Calculated properties

| Formula | System | Functional | Remark | Result |
|---|---|---|---|---|
| an isolated pair of neutral Rb and Re atoms | lowest electronic state found, relative to the separate atoms | scalar-relativistic MP2 | not checked against measurements; lacks spin-orbit coupling, which matters here; less sure, as one determinant describes the pair poorly | interaction energy (2 Å apart) 4.195 eV; interaction energy (2.6 Å apart) 1.071 eV; interaction energy (2.8 Å apart) 0.778 eV; interaction energy (3 Å apart) 0.327 eV |
| isolated neutral K–Kr diatomic system | lowest potential curve found, separated-atom asymptote set to zero | scalar-relativistic MP2 | not checked against measurements | interaction energy (0.9 Å apart) 206.8 eV; interaction energy (1 Å apart) 140.5 eV; interaction energy (1.1 Å apart) 97.32 eV; interaction energy (1.2 Å apart) 69.61 eV; interaction energy (1.3 Å apart) 50.82 eV; interaction energy (1.4 Å apart) 37.70 eV |
| isolated neutral P–Pt diatomic system | lowest potential curve found, separated-atom asymptote set to zero | scalar-relativistic PBE0 | not checked against measurements | interaction energy (0.25 Å apart) 10809.1 eV; interaction energy (0.3 Å apart) 6910.2 eV; interaction energy (0.35 Å apart) 4641.6 eV; interaction energy (0.4 Å apart) 3224.7 eV; interaction energy (0.45 Å apart) 2285.3 eV; interaction energy (0.5 Å apart) 1649.5 eV |
| an isolated pair of neutral F and La atoms | lowest electronic state found, relative to the separate atoms | scalar-relativistic r2SCAN | not checked against measurements; r2SCAN's free La atom has a configuration that isn't the lowest in CCSD(T) | interaction energy (1.4 Å apart) 3.513 eV; interaction energy (1.5 Å apart) -0.673 eV; interaction energy (1.6 Å apart) -3.388 eV |
| isolated neutral In–Sn diatomic system | lowest potential curve found, separated-atom asymptote set to zero | scalar-relativistic LDA | not checked against measurements | interaction energy (2.4 Å apart) -1.968 eV |
| an isolated pair of neutral Te and Pb atoms | lowest electronic state found, relative to the separate atoms | scalar-relativistic Hartree-Fock | not checked against measurements | interaction energy (0.4 Å apart) 9121.9 eV; interaction energy (0.45 Å apart) 6419.3 eV; interaction energy (0.5 Å apart) 4679.9 eV; interaction energy (0.6 Å apart) 2650.3 eV; interaction energy (0.7 Å apart) 1551.6 eV; interaction energy (0.8 Å apart) 948.5 eV |
| isolated neutral Ar–Cu diatomic system | lowest potential curve found, separated-atom asymptote set to zero | scalar-relativistic r2SCAN | not checked against measurements | interaction energy (0.2 Å apart) 9822.8 eV; interaction energy (0.25 Å apart) 6099.3 eV; interaction energy (0.3 Å apart) 3926.6 eV; interaction energy (0.35 Å apart) 2636.3 eV; interaction energy (0.4 Å apart) 1849.0 eV; interaction energy (0.45 Å apart) 1348.0 eV |
| isolated neutral Xe–Au diatomic system | lowest potential curve found, separated-atom asymptote set to zero | scalar-relativistic MP2 | not checked against measurements; less sure, as one determinant describes the pair poorly | interaction energy (0.8 Å apart) 905.2 eV; interaction energy (0.9 Å apart) 569.7 eV |
| isolated neutral C–In diatomic system | lowest potential curve found, separated-atom asymptote set to zero | scalar-relativistic LDA | not checked against measurements | interaction energy (1.6 Å apart) -0.219 eV; interaction energy (1.8 Å apart) -2.583 eV; interaction energy (2 Å apart) -3.547 eV |
| isolated neutral B–Hf diatomic system | lowest potential curve found, separated-atom asymptote set to zero | scalar-relativistic r2SCAN | not checked against measurements; lacks spin-orbit coupling, which matters here | interaction energy (1.3 Å apart) 7.661 eV; interaction energy (1.4 Å apart) 3.919 eV; interaction energy (1.5 Å apart) 1.463 eV; interaction energy (1.6 Å apart) -0.243 eV; interaction energy (1.8 Å apart) -2.117 eV |
| isolated neutral C–Br diatomic system | lowest potential curve found, separated-atom asymptote set to zero | scalar-relativistic ωB97M-V | not checked against measurements | interaction energy (0.4 Å apart) 876.2 eV; interaction energy (0.45 Å apart) 630.2 eV; interaction energy (0.5 Å apart) 464.2 eV; interaction energy (0.6 Å apart) 268.8 eV; interaction energy (0.7 Å apart) 166.0 eV; interaction energy (0.8 Å apart) 104.0 eV |
| an isolated pair of neutral Na and Rh atoms | lowest electronic state found, relative to the separate atoms | scalar-relativistic ωB97M-V | not checked against measurements | interaction energy (1.1 Å apart) 51.15 eV; interaction energy (1.2 Å apart) 32.03 eV; interaction energy (1.3 Å apart) 20.05 eV; interaction energy (1.4 Å apart) 12.65 eV; interaction energy (1.5 Å apart) 8.095 eV; interaction energy (1.6 Å apart) 5.286 eV |
| isolated neutral Rh–Au diatomic system | lowest potential curve found, separated-atom asymptote set to zero | scalar-relativistic ωB97M-V | not checked against measurements | interaction energy (1.5 Å apart) 28.38 eV; interaction energy (1.6 Å apart) 17.65 eV; interaction energy (1.8 Å apart) 5.804 eV; interaction energy (2 Å apart) 0.726 eV; interaction energy (2.2 Å apart) -1.369 eV; interaction energy (2.4 Å apart) -2.122 eV |
| isolated neutral Be–Ga diatomic system | lowest potential curve found, separated-atom asymptote set to zero | scalar-relativistic Hartree-Fock | not checked against measurements | interaction energy (0.1 Å apart) 8755.1 eV; interaction energy (0.125 Å apart) 6091.5 eV; interaction energy (0.15 Å apart) 4422.4 eV; interaction energy (0.2 Å apart) 2516.2 eV; interaction energy (0.25 Å apart) 1547.4 eV; interaction energy (0.3 Å apart) 1018.0 eV |
| isolated neutral Be–Ba diatomic system | lowest potential curve found, separated-atom asymptote set to zero | scalar-relativistic LDA | not checked against measurements | interaction energy (0.125 Å apart) 10137.4 eV; interaction energy (0.15 Å apart) 7399.9 eV; interaction energy (0.2 Å apart) 4326.0 eV; interaction energy (0.25 Å apart) 2702.4 eV; interaction energy (0.3 Å apart) 1785.3 eV; interaction energy (0.35 Å apart) 1243.0 eV |
| isolated neutral H–In diatomic system | lowest potential curve found, separated-atom asymptote set to zero | scalar-relativistic ωB97M-V | not checked against measurements | interaction energy (0.05 Å apart) 9180.9 eV; interaction energy (0.07 Å apart) 5733.2 eV; interaction energy (0.1 Å apart) 3332.9 eV; interaction energy (0.125 Å apart) 2302.8 eV; interaction energy (0.15 Å apart) 1675.1 eV; interaction energy (0.2 Å apart) 993.4 eV |
| isolated neutral F–Al diatomic system | lowest potential curve found, separated-atom asymptote set to zero | scalar-relativistic PBE0 | not checked against measurements | interaction energy (1.4 Å apart) -5.303 eV |
| isolated neutral Zn–Tl diatomic system | lowest potential curve found, separated-atom asymptote set to zero | scalar-relativistic MP2 | not checked against measurements | interaction energy (0.8 Å apart) 519.6 eV; interaction energy (0.9 Å apart) 323.0 eV; interaction energy (1 Å apart) 205.5 eV |
| isolated neutral N–Kr diatomic system | lowest potential curve found, separated-atom asymptote set to zero | scalar-relativistic ωB97M-V | not checked against measurements | interaction energy (0.4 Å apart) 1028.3 eV; interaction energy (0.45 Å apart) 743.6 eV; interaction energy (0.5 Å apart) 551.7 eV; interaction energy (0.6 Å apart) 324.7 eV; interaction energy (0.7 Å apart) 200.4 eV; interaction energy (0.8 Å apart) 123.2 eV |
| isolated neutral Cl–Tl diatomic system | lowest potential curve found, separated-atom asymptote set to zero | scalar-relativistic PBE0 | not checked against measurements | interaction energy (0.7 Å apart) 659.7 eV; interaction energy (0.8 Å apart) 397.9 eV; interaction energy (0.9 Å apart) 246.1 eV |
| isolated neutral Ga–Ba diatomic system | lowest potential curve found, separated-atom asymptote set to zero | scalar-relativistic ωB97M-V | not checked against measurements | interaction energy (0.3 Å apart) 10168.4 eV; interaction energy (0.35 Å apart) 6879.7 eV; interaction energy (0.4 Å apart) 4798.7 eV; interaction energy (0.45 Å apart) 3368.3 eV; interaction energy (0.5 Å apart) 2432.2 eV; interaction energy (0.6 Å apart) 1366.9 eV |
| isolated neutral Li–Hf diatomic system | lowest potential curve found, separated-atom asymptote set to zero | scalar-relativistic MP2 | not checked against measurements; lacks spin-orbit coupling, which matters here; less sure, as one determinant describes the pair poorly | interaction energy (2.4 Å apart) -0.193 eV |
| isolated neutral B–K diatomic system | lowest potential curve found, separated-atom asymptote set to zero | scalar-relativistic Hartree-Fock | not checked against measurements | interaction energy (0.07 Å apart) 12167.8 eV; interaction energy (0.1 Å apart) 7212.0 eV; interaction energy (0.125 Å apart) 5086.7 eV; interaction energy (0.15 Å apart) 3780.0 eV; interaction energy (0.2 Å apart) 2296.6 eV; interaction energy (0.25 Å apart) 1487.8 eV |
| isolated neutral Ga–Nb diatomic system | lowest potential curve found, separated-atom asymptote set to zero | scalar-relativistic r2SCAN | not checked against measurements | interaction energy (2.2 Å apart) -1.421 eV; interaction energy (2.4 Å apart) -2.049 eV |
| isolated neutral B–Ni diatomic system | lowest potential curve found, separated-atom asymptote set to zero | scalar-relativistic PBE0 | not checked against measurements | interaction energy (0.1 Å apart) 9938.1 eV; interaction energy (0.125 Å apart) 6922.5 eV; interaction energy (0.15 Å apart) 5038.2 eV; interaction energy (0.2 Å apart) 2875.9 eV; interaction energy (0.25 Å apart) 1762.8 eV; interaction energy (0.3 Å apart) 1148.6 eV |
| isolated neutral K–In diatomic system | lowest potential curve found, separated-atom asymptote set to zero | scalar-relativistic CCSD(T) | not checked against measurements | interaction energy (0.7 Å apart) 573.0 eV; interaction energy (0.8 Å apart) 347.9 eV; interaction energy (0.9 Å apart) 222.2 eV; interaction energy (1 Å apart) 148.0 eV; interaction energy (1.1 Å apart) 101.3 eV; interaction energy (1.2 Å apart) 70.22 eV |
| an isolated pair of neutral Ba and W atoms | lowest electronic state found, relative to the separate atoms | scalar-relativistic LDA | not checked against measurements; lacks spin-orbit coupling, which matters here | interaction energy (1.2 Å apart) 128.8 eV; interaction energy (1.3 Å apart) 83.29 eV; interaction energy (1.4 Å apart) 53.80 eV; interaction energy (1.5 Å apart) 34.02 eV; interaction energy (1.6 Å apart) 20.73 eV; interaction energy (1.8 Å apart) 6.376 eV |
| isolated neutral Ne–Sn diatomic system | lowest potential curve found, separated-atom asymptote set to zero | scalar-relativistic Hartree-Fock | not checked against measurements | interaction energy (1.1 Å apart) 56.69 eV; interaction energy (1.2 Å apart) 35.52 eV; interaction energy (1.3 Å apart) 22.48 eV; interaction energy (1.4 Å apart) 14.43 eV; interaction energy (1.5 Å apart) 9.424 eV; interaction energy (1.6 Å apart) 6.271 eV |
| an isolated pair of neutral As and Rb atoms | lowest electronic state found, relative to the separate atoms | scalar-relativistic PBE0 | not checked against measurements | interaction energy (1.3 Å apart) 47.19 eV; interaction energy (1.4 Å apart) 31.82 eV; interaction energy (1.5 Å apart) 21.50 eV; interaction energy (1.6 Å apart) 14.57 eV; interaction energy (1.8 Å apart) 6.767 eV; interaction energy (2 Å apart) 3.183 eV |
| isolated neutral H–Ni diatomic system | lowest potential curve found, separated-atom asymptote set to zero | scalar-relativistic r2SCAN | not checked against measurements | interaction energy (0.25 Å apart) 396.8 eV; interaction energy (0.3 Å apart) 255.7 eV; interaction energy (0.35 Å apart) 169.6 eV; interaction energy (0.4 Å apart) 115.5 eV; interaction energy (0.45 Å apart) 80.53 eV; interaction energy (0.5 Å apart) 57.30 eV |
| isolated neutral Al–As diatomic system | lowest potential curve found, separated-atom asymptote set to zero | scalar-relativistic Hartree-Fock | not checked against measurements | interaction energy (1.8 Å apart) 2.509 eV; interaction energy (2 Å apart) 0.314 eV; interaction energy (2.2 Å apart) -0.441 eV |
| isolated neutral Co–Tl diatomic system | lowest potential curve found, separated-atom asymptote set to zero | scalar-relativistic MP2 | not checked against measurements | interaction energy (0.8 Å apart) 468.3 eV; interaction energy (0.9 Å apart) 288.3 eV |